| compound | symmetry | case | functional | remark | result |
|---|---|---|---|---|---|
| monoclinic ordered Ge0.25Si0.75 (100) | C2/m | hydrogen-terminated film, 6.3 Å thick | LDA | - | film thickness t between the outermost non-hydrogen atom centers 3.851 Å; minimum pair distance r_min (H atoms omitted) 2.330 Å |
| monoclinic CoNiSi4 (100) | C2/m | 18.5 Å slab | r²SCAN | doubtful: it includes the strain energy of another functional's geometry | surface formation energy 1.47 J/m2 |
| Si2C3 | - | (001) thin film, around 8 Å in thickness | PBEsol | - | lattice parameter a 3.001 Å; length of lattice vector b 15.55 Å; mean nearest-neighbour (NN) spacing 1.645 Å; distance between the outermost atomic planes 8.511 Å |
| hexagonal LuThAl6 (11-20) | P-6m2 | 6.3 Å slab | r²SCAN | - | surface formation energy 1.44 J/m2 |
| Ga3PAs2 | I-4m2 | (100) surface, 5.9 Å film | HSE06@PBE | - | calculated minimum direct band gap 1.438 eV |
| orthorhombic Li2Mg | Cmcm | Sn replacing Mg (Sn_{Mg}), 1/12 substitution | PBE | - | average DOS within approximately ±0.4 eV of the Fermi level 0.446 states/eV per atom |
| monoclinic SnGeSiN4 | P2_1/m | Sb replacing Sn (Sb_{Sn}), 1/4 substitution | r2SCAN+rVV10 | doubtful: it includes the strain energy of another functional's geometry | substitution energy E_sub 2.36 eV |
| trigonal BeCl2 (beryllium chloride) | P-3m1 | ultrathin sheet, 3L | r2SCAN+D4 | - | ionization energy 7.99 eV |